Task: estimate the r2SCAN+D3(BJ) result for HfSSe (P3m1) (+3% biaxial strain in the (0001) plane).
Answer: lattice constant a 3.793 Å, lattice constant c 23.79 Å, density 6.487 g/cm³, mean distance to the nearest neighbour 2.613 Å, shortest distance from Se to its first shell of neighbours 2.672 Å and longest distance from Se to its first shell of neighbours 2.686 Å